DFT results

At the harmonic transition-state theory on RPBE//rev-vdW-DF2 level, acac loss from adsorbed SiH3OC(CH3)(CHC(CH3)(O)), giving acac* + SiH3*, on Co/Si-terminated CoSi(100) (acac: acetylacetonate) (remark: a lower, chelated state may have been missed; it probably has a faster way to split) shows a 200 °C forward rate constant, log10(k/s⁻¹) of 1.1, a 300 °C forward rate constant, log10(k/s⁻¹) of 3.1 and a 400 °C forward rate constant, log10(k/s⁻¹) of 4.5.
According to PBE0-D3(BJ)/SMD//B3LYP-D4 with no outer waters and a literature proton hydration energy, the formation of [MnO4]²⁻(aq) and H⁺(aq) from [MnO3(OH)]⁻(aq) (remark: the same calculation in ωB97M-V/SMD missed its lab check; the method's mean absolute error on like measurements is 4.1 log units) has an acid dissociation constant (pKa) at 25 °C of 12.9.